Computed values

gadolinium-doped Hf0.5Zr0.5O2, monoclinic P21/c polymorph, 6.25% cation-site substitution, 1.56% of O sites vacant as compensation, Hf15Zr15Gd2O63 SQS supercell, one configuration, matched to the polar phase's (001) plane at +2% biaxial strain, own lowest-energy orientation by DFT-LDA (remark: not checked against measurements) -> shortest lattice parameter of the pseudocubic cell 5.115 angstrom, intermediate-length cell edge in the pseudocubic setting 5.123 angstrom, largest of the three pseudocubic cell lengths 5.317 angstrom
tetragonal P42/nmc HfO2 with Yb substituting 12.5% of the cation sites and charge-compensating vacancies on 3.12% of the O sites, zero stress, one Hf28Yb4O62 special quasirandom structure (SQS) by HSE (remark: not checked against measurements; the tetragonal cell is distorted, and is tetragonal only on average; nearer to cubic than to tetragonal) -> shortest lattice parameter of the pseudocubic cell 5.106 angstrom, intermediate-length cell edge in the pseudocubic setting 5.114 angstrom, largest of the three pseudocubic cell lengths 5.127 angstrom
monoclinic (P21/c) Hf0.5Zr0.5O2 with La on 6.25% of the cation sites and compensating vacancies on 1.56% of the O sites, clamped to the polar phase's (111) plane at +2% biaxial strain, in its own lowest orientation, one quasi-random Hf15Zr15La2O63 cell by r2SCAN+rVV10 (remark: not checked against measurements) -> shortest lattice parameter of the pseudocubic cell 4.993 angstrom, intermediate-length cell edge in the pseudocubic setting 5.150 angstrom, largest of the three pseudocubic cell lengths 5.342 angstrom
tetragonal (P42/nmc) Hf0.5Zr0.5O2 with uncompensated O vacancies on 1.56% of the O sites, Hf16Zr16O63 SQS supercell, one configuration, matched to the polar phase's (111) plane at -2% biaxial strain, own lowest-energy orientation by GGA-PBEsol (remark: not checked against measurements; the tetragonal cell is distorted, and is tetragonal only on average) -> shortest lattice parameter of the pseudocubic cell 5.109 angstrom, intermediate-length cell edge in the pseudocubic setting 5.111 angstrom, largest of the three pseudocubic cell lengths 5.254 angstrom
Sn:Hf0.5Zr0.5O2, tetragonal P42/nmc, 6.25% cation-site substitution with 1.56% O-site vacancies that are not charge-compensated, zero stress, one Hf15Zr15Sn2O63 special quasirandom structure (SQS) by GGA-PBEsol (remark: not checked against measurements) -> shortest lattice parameter of the pseudocubic cell 5.066 angstrom, intermediate-length cell edge in the pseudocubic setting 5.066 angstrom, largest of the three pseudocubic cell lengths 5.196 angstrom
Pbcn HfO2 with 12.5% W on the cation sublattice and 6.25% of the cation sites left vacant for charge compensation, zero stress, one Hf26W4O64 special quasirandom structure (SQS) by GGA-PBEsol (remark: not checked against measurements) -> shortest lattice parameter of the pseudocubic cell 4.864 angstrom, intermediate-length cell edge in the pseudocubic setting 5.194 angstrom, largest of the three pseudocubic cell lengths 5.725 angstrom
Mg-doped polar orthorhombic ZrO2 (Pca2₁) with Mg on 3.12% of cation sites and charge-compensating vacancies on 1.56% of O sites, Zr31MgO63 SQS supercell, one configuration, matched to the polar phase's (111) plane at +3% biaxial strain, own lowest-energy orientation by GGA-PBEsol (remark: not checked against measurements; the best-oriented polar phase is strongly distorted) -> shortest lattice parameter of the pseudocubic cell 5.116 angstrom, intermediate-length cell edge in the pseudocubic setting 5.123 angstrom, largest of the three pseudocubic cell lengths 5.282 angstrom
ZrO2 in the antipolar Pbca phase with Mo substituting on 6.25% of cation sites and cation vacancies on 3.12% of cation sites compensating the charge, zero stress, one Zr29Mo2O64 special quasirandom structure (SQS) by r2SCAN+rVV10 (remark: not checked against measurements) -> shortest lattice parameter of the pseudocubic cell 5.010 angstrom, intermediate-length cell edge in the pseudocubic setting 5.073 angstrom, largest of the three pseudocubic cell lengths 5.247 angstrom
tetragonal (P42/nmc) Hf0.5Zr0.5O2 with La on 3.12% of the cation sites and F on 1.56% of the anion sites, stress-free, one quasi-random Zr16Hf15LaO63F cell by r²SCAN (remark: not checked against measurements) -> shortest lattice parameter of the pseudocubic cell 5.101 angstrom, intermediate-length cell edge in the pseudocubic setting 5.106 angstrom, largest of the three pseudocubic cell lengths 5.236 angstrom
tetragonal (P42/nmc) Hf0.5Zr0.5O2 with Ti on 3.12% of the cation sites, stress-free, one quasi-random Zr16Hf15TiO64 cell by DFT-LDA (remark: not checked against measurements) -> shortest lattice parameter of the pseudocubic cell 5.013 angstrom, intermediate-length cell edge in the pseudocubic setting 5.016 angstrom, largest of the three pseudocubic cell lengths 5.101 angstrom
monoclinic (P21/c) HfO2 with Ba on 3.12% of the cation sites and compensating vacancies on 1.56% of the O sites, clamped to the polar phase's (111) plane at -1% biaxial strain, in its own lowest orientation, one quasi-random Hf31BaO63 cell by GGA-PBEsol (remark: not checked against measurements) -> shortest lattice parameter of the pseudocubic cell 5.066 angstrom, intermediate-length cell edge in the pseudocubic setting 5.147 angstrom, largest of the three pseudocubic cell lengths 5.378 angstrom
monoclinic (P21/c) ZrO2 with Sc on 3.12% of the cation sites and Ta on 3.12% of the cation sites, stress-free, one quasi-random Zr30ScTaO64 cell by DFT-LDA (remark: not checked against measurements) -> shortest lattice parameter of the pseudocubic cell 5.077 angstrom, intermediate-length cell edge in the pseudocubic setting 5.174 angstrom, largest of the three pseudocubic cell lengths 5.233 angstrom
N-doped tetragonal (P42/nmc) HfO2 with N on 3.12% of anion sites and charge-compensating O vacancies on 1.56% of O sites, lattice-matched to the (111) plane of the polar phase at -2% biaxial strain, in its own lowest-energy orientation, Hf32O61N2 supercell by GGA-PBEsol (remark: not checked against measurements; the tetragonal cell is distorted, and is tetragonal only on average) -> shortest lattice parameter of the pseudocubic cell 5.060 angstrom, intermediate-length cell edge in the pseudocubic setting 5.076 angstrom, largest of the three pseudocubic cell lengths 5.185 angstrom
tetragonal P42/nmc HfO2 with Sr substituting 3.12% of the cation sites and charge-compensating vacancies on 1.56% of the O sites, zero stress, one Hf31SrO63 special quasirandom structure (SQS) by DFT-LDA (remark: not checked against measurements; the tetragonal cell is distorted, and is tetragonal only on average) -> shortest lattice parameter of the pseudocubic cell 5.038 angstrom, intermediate-length cell edge in the pseudocubic setting 5.040 angstrom, largest of the three pseudocubic cell lengths 5.113 angstrom
tetragonal (P42/nmc) ZrO2 with uncompensated O vacancies on 3.12% of the O sites, lattice-matched to the (111) plane of the polar phase at -2% biaxial strain, in its own lowest-energy orientation, Zr32O62 supercell by DFT-LDA (remark: not checked against measurements) -> shortest lattice parameter of the pseudocubic cell 5.015 angstrom, intermediate-length cell edge in the pseudocubic setting 5.036 angstrom, largest of the three pseudocubic cell lengths 5.073 angstrom
tetragonal (P42/nmc) Hf0.5Zr0.5O2 with Si on 6.25% of the cation sites and uncompensated vacancies on 1.56% of the O sites, stress-free, one quasi-random Hf15Zr15Si2O63 cell by r2SCAN+rVV10 (remark: not checked against measurements; the tetragonal cell is distorted, and is tetragonal only on average) -> shortest lattice parameter of the pseudocubic cell 5.035 angstrom, intermediate-length cell edge in the pseudocubic setting 5.054 angstrom, largest of the three pseudocubic cell lengths 5.192 angstrom
monoclinic (P21/c) Hf0.5Zr0.5O2 with Cr on 6.25% of the cation sites and compensating vacancies on 1.56% of the O sites, stress-free, one quasi-random Hf15Zr15Cr2O63 cell by r2SCAN+rVV10 (remark: not checked against measurements) -> shortest lattice parameter of the pseudocubic cell 5.110 angstrom, intermediate-length cell edge in the pseudocubic setting 5.170 angstrom, largest of the three pseudocubic cell lengths 5.293 angstrom
gadolinium-doped Hf0.5Zr0.5O2, monoclinic P21/c polymorph, 12.5% cation-site substitution, 3.12% of O sites vacant as compensation, Hf14Zr14Gd4O62 SQS supercell, one configuration, matched to the polar phase's (111) plane at +2% biaxial strain, own lowest-energy orientation by r2SCAN+rVV10 (remark: not checked against measurements) -> shortest lattice parameter of the pseudocubic cell 5.027 angstrom, intermediate-length cell edge in the pseudocubic setting 5.159 angstrom, largest of the three pseudocubic cell lengths 5.347 angstrom
tetragonal (P42/nmc) ZrO2 with Sc on 6.25% of the cation sites and Nb on 6.25% of the cation sites, stress-free, one quasi-random Zr28Sc2Nb2O64 cell by r2SCAN+rVV10 (remark: not checked against measurements) -> shortest lattice parameter of the pseudocubic cell 5.070 angstrom, intermediate-length cell edge in the pseudocubic setting 5.075 angstrom, largest of the three pseudocubic cell lengths 5.200 angstrom
beryllium-doped HfO2, monoclinic P21/c polymorph, 9.38% cation-site substitution, 4.69% of O sites vacant as compensation, zero stress, one Hf29Be3O61 special quasirandom structure (SQS) by DFT-LDA (remark: not checked against measurements) -> shortest lattice parameter of the pseudocubic cell 5.055 angstrom, intermediate-length cell edge in the pseudocubic setting 5.106 angstrom, largest of the three pseudocubic cell lengths 5.228 angstrom
antipolar orthorhombic (Pbca) HfO2 with Ca on 3.12% of the cation sites and compensating vacancies on 1.56% of the O sites, clamped to the polar phase's (111) plane at 0% biaxial strain, in its own lowest orientation, one quasi-random Hf31CaO63 cell by r²SCAN (remark: not checked against measurements) -> shortest lattice parameter of the pseudocubic cell 5.022 angstrom, intermediate-length cell edge in the pseudocubic setting 5.082 angstrom, largest of the three pseudocubic cell lengths 5.245 angstrom
ZrO2 (monoclinic, P21/c), coherent with the (101) plane of the polar phase at +2% biaxial strain, in its own most stable orientation by r2SCAN+rVV10 (remark: not checked against measurements) -> shortest lattice parameter of the pseudocubic cell 5.038 angstrom, intermediate-length cell edge in the pseudocubic setting 5.121 angstrom, largest of the three pseudocubic cell lengths 5.162 angstrom
P21/c ZrO2 with N substituting on 6.25% of anion sites, charge-balanced by O vacancies at 3.12% site concentration, fully relaxed Zr32O58N4 supercell by HSE (remark: not checked against measurements) -> shortest lattice parameter of the pseudocubic cell 5.166 angstrom, intermediate-length cell edge in the pseudocubic setting 5.198 angstrom, largest of the three pseudocubic cell lengths 5.323 angstrom
(Ca, Nb)-codoped t-ZrO2 (P42/nmc) with dopants on 3.12% and 6.25% of cation sites, respectively, zero stress, one Zr29Nb2CaO64 special quasirandom structure (SQS) by DFT-LDA (remark: not checked against measurements) -> shortest lattice parameter of the pseudocubic cell 5.041 angstrom, intermediate-length cell edge in the pseudocubic setting 5.041 angstrom, largest of the three pseudocubic cell lengths 5.098 angstrom